DFT results

We ran r²SCAN+rVV10 on the etch step *Al + *NH + HF(g) + H2O(g) → *Al-F + *NH-H + H2O(g) (HF splitting its H-F bond over Al and NH, with H2O as the proton's relay) on AlN(10-10), with one F on each top Al and one H on each top N (0.93 nm² cell) (remark: the product has a lower form) and found that its calculated gap of the thin slab with its surface states (after the step, with any gaseous product gone) is 5.27 eV.

We ran HSE06-D3(BJ)//r²SCAN+rVV10 on the etch step (*O)2SiF2 + HF(g) + HF(g) → (*O)SiF3 + *OH + HF(g) (HF breaking the Si-O back bond, with a second HF as the proton's relay; once the site has reacted with 1 HF) on amorphous SiO$_{2}$ surface with 1.4 free OH/nm² (at the Si that starts bonded to F at 1.58, F at 1.58, O at 1.59 and O at 1.61 Å, whose 1.59 Å bond breaks, 1.45 nm² cell) (remark: one patch of a glass that a learned potential made; one site of one small amorphous model; other bonds change too; the product has a lower form; the surface is metastable, as it has a lower form) and found that its calculated gap of the thin slab with its surface states (after the step, with any gaseous product gone) is 6.78 eV, its highest occupied level of the slab (after the step, with any gaseous product gone, relative to vacuum) is -8.56 eV and its lowest unoccupied level of the slab (after the step, with any gaseous product gone, relative to vacuum) is -1.78 eV.

When the etch step (*Ge)2(*SiH)Ge• + CCl4(g) → (*Ge)2(*SiH)GeCl + CCl3(g) (the dangling bond taking Cl from CCl4) on hydrogen-passivated Si$_{0.5}$Ge$_{0.5}$(100)-2×1 surface with a single H bonded to every dimer atom (1.22 nm² cell) is calculated with HSE06-D3(BJ)//r²SCAN+rVV10 (remark: its k-points omit Γ, so the gap may be too wide; one random arrangement of the alloy), the calculated gap of the thin slab with its surface states (before the step) is 1.24 eV, the highest occupied level of the slab (before the step, relative to vacuum) is -5.15 eV, the lowest unoccupied level of the slab (before the step, relative to vacuum) is -3.92 eV, the calculated gap of the thin slab with its surface states (at the transition state) is 1.05 eV, the calculated gap of the thin slab with its surface states (after the step, with any gaseous product gone) is 2.05 eV and the highest occupied level of the slab (after the step, with any gaseous product gone, relative to vacuum) is -5.60 eV.

When the reaction O-H* + PCl3 → O-PCl2* + HCl (first ligand exchange) on hydroxylated Al$_{2}$O$_{3}$(0001) of the α phase, with 15.3 bridging OH groups per nm² (1.37 nm² cell) is calculated with HSE06-D3(BJ)//r²SCAN+rVV10, the calculated gap of the thin slab with its surface states (before the step) is 5.65 eV, the highest occupied level of the slab (before the step, relative to vacuum) is -6.32 eV, the lowest unoccupied level of the slab (before the step, relative to vacuum) is -0.67 eV, the calculated gap of the thin slab with its surface states (after the step, with any gaseous product gone) is 5.63 eV, the highest occupied level of the slab (after the step, with any gaseous product gone, relative to vacuum) is -7.12 eV and the lowest unoccupied level of the slab (after the step, with any gaseous product gone, relative to vacuum) is -1.48 eV.